DFT results

When In3Ni2Sr3(100) (space group C2/m) is calculated with r²SCAN (remark: on the first side of (100), with the saddle 0.51 eV below the gas), the barrier to splitting gaseous H2O in r2SCAN is 0.00 eV.

When Be3Ni(110) (space group I4/mmm) is calculated with r²SCAN (remark: on (110), with the saddle 0.22 eV below the gas), the barrier to splitting gaseous H2O in r2SCAN is 0.00 eV.

We ran r²SCAN on the (11-22) surface of Hf5Si3N (space group P63/mcm) (remark: on (11−22), with the saddle 0.87 eV below the gas) and found that its barrier to splitting gaseous H2O in r2SCAN is 0.00 eV.

We ran r²SCAN on GeMnZr(101) (space group Pnma) (remark: on (101), with the saddle 0.67 eV below the gas) and found that its barrier to splitting gaseous H2O in r2SCAN is 0.00 eV.

When C2TaZr(10-14) (space group R-3m) is calculated with r²SCAN (remark: on (10−14), with the saddle 0.36 eV below the gas), the barrier to splitting gaseous H2O in r2SCAN is 0.00 eV.

We ran r²SCAN on the (0001) surface of Ni2ZnSi2 (space group P-3m1) (remark: on (0001), O next to Si, H to Ni) and found that its barrier to splitting gaseous H2O in r2SCAN is 0.02 eV, its barrier to splitting adsorbed H2O in r2SCAN is 0.35 eV and its transition-state energy for splitting H2O in r2SCAN is 0.02 eV.

We ran r²SCAN on CHf2N(10-14) (space group R-3m) (remark: on (10−14), with the saddle 0.53 eV below the gas) and found that its barrier to splitting gaseous H2O in r2SCAN is 0.00 eV.

When N2ScZr(10-14) (space group R-3m) is calculated with r²SCAN (remark: on (10−14), with the saddle 0.51 eV below the gas), the barrier to splitting gaseous H2O in r2SCAN is 0.00 eV.

When Hf3NTi(20-1) (space group C2/m) is calculated with r²SCAN (remark: on (20−1), with the saddle 1.09 eV below the gas), the barrier to splitting gaseous H2O in r2SCAN is 0.00 eV.

When Co2SiZn(110) (space group Fm-3m) is calculated with r²SCAN (remark: on (110), next to Co), the barrier to splitting gaseous H2O in r2SCAN is 0.58 eV, the barrier to splitting adsorbed H2O in r2SCAN is 0.91 eV, the transition-state energy for splitting H2O in r2SCAN is 0.583 eV and the energy of H2O's fragments side by side in r2SCAN is -0.34 eV.

When MnRu4Ta3(100) (space group P4/mmm) is calculated with r²SCAN (remark: on the TaMnRu2 side of (100), with the saddle 0.71 eV below the gas), the barrier to splitting gaseous H2O in r2SCAN is 0.00 eV.

We ran r²SCAN on the (001) surface of TaTeS (space group P21/m) (remark: on (001), O next to Te, H to S) and found that its barrier to splitting gaseous H2O in r2SCAN is 1.92 eV, its energy of H2O's fragments side by side in r2SCAN is 1.60 eV and its transition-state energy for splitting H2O in r2SCAN is 1.916 eV.

We ran r²SCAN on CrIr4V3(201) (space group P4/mmm) (remark: on (201), with the saddle 0.70 eV below the gas) and found that its barrier to splitting gaseous H2O in r2SCAN is 0.00 eV.

We ran the study of a molecule's splitting in DFT (r2SCAN, on a path from the gas that only a learned potential relaxed) on the (0001) surface of HfTiB4 (space group P6/mmm) (remark: on the Hf side of (0001)) and found that its barrier to splitting gaseous H2O in r2SCAN is 0.00 eV.

When La3Sn4(010) (space group Cmcm) is calculated with r²SCAN (remark: on (010), with the saddle 0.47 eV below the gas), the barrier to splitting gaseous H2O in r2SCAN is 0.00 eV.

We ran r²SCAN on Hf2InNb(110) (space group Cmcm) (remark: on (110), with the saddle 0.74 eV below the gas) and found that its barrier to splitting gaseous H2O in r2SCAN is 0.00 eV.

When ordered Hf0.75Zr0.125Ti0.125(0001) (space group P-6m2) is calculated with r²SCAN (remark: on the Hf3Ti side of (0001), with the saddle 0.66 eV below the gas), the barrier to splitting gaseous H2O in r2SCAN is 0.00 eV.

We ran r²SCAN on the (130) surface of ThGe2 (space group Cmmm) (remark: on (130), with the saddle 0.72 eV below the gas) and found that its barrier to splitting gaseous H2O in r2SCAN is 0.00 eV.

When C3Ta2Ti2(10-17) (space group R-3m) is calculated with r²SCAN (remark: on (10−17), with the saddle 0.63 eV below the gas), the barrier to splitting gaseous H2O in r2SCAN is 0.00 eV.

We ran r²SCAN on the (001) surface of HfTiCu (space group P4/nmm) (remark: on the Ti side of (001), with the saddle 0.66 eV below the gas) and found that its barrier to splitting gaseous H2O in r2SCAN is 0.00 eV.

We ran r²SCAN on inverse perovskite InNTi3(100) (remark: on the Ti2N side of (100), with the saddle 0.34 eV below the gas) and found that its barrier to splitting gaseous H2O in r2SCAN is 0.00 eV.

We ran r²SCAN on CdCu2GeTe4(102) (space group I-42m) (remark: on (102), O next to Ge, H to Te) and found that its barrier to splitting gaseous H2O in r2SCAN is 0.31 eV, its barrier to splitting adsorbed H2O in r2SCAN is 0.92 eV, its transition-state energy for splitting H2O in r2SCAN is 0.31 eV and its energy of H2O's fragments side by side in r2SCAN is -0.18 eV.

We ran r²SCAN on B6Fe12Nd(02-21) (space group R-3m) (remark: on (02−21), with the saddle 0.47 eV below the gas) and found that its barrier to splitting gaseous H2O in r2SCAN is 0.00 eV.

When the (110) surface of Ta3In (space group Pm-3n) is calculated with r²SCAN (remark: on (110), with the saddle 0.87 eV below the gas), the barrier to splitting gaseous H2O in r2SCAN is 0.00 eV.